{"formula": "monoclinic hafnium dioxide", "case": "Os_Hf center, net spin 2 μB at charge 0 and 1 μB at charge -1", "xc": "DFT (r2SCAN)", "remark": "the host also self-traps holes; such barriers missed their lab check, and real ones can be far lower", "Marcus barrier for hole capture in charge state -1 [eV]": 1.40}
{"formula": "diamond cubic elemental silicon", "case": "Cl_Si center, net spin 1 μB at charge +2 and 0 μB at charge +1", "xc": "hybrid DFT (HSE06)", "remark": "the spin is unsure; may be a broken-symmetry spin state; other motions may carry the capture; such barriers missed their lab check, and real ones can be far lower", "electron capture barrier from Marcus theory (initial charge state +2) [eV]": 2.43}
{"formula": "β-Si3N4", "sg": "P63/m", "case": "Hg on Si's site, net spin 1 μB at charge -1 and 0 μB at charge -2", "xc": "DFT (r2SCAN)", "remark": "such barriers missed their lab check, and real ones can be far lower", "Marcus barrier for hole capture in charge state -2 [eV]": 0.23}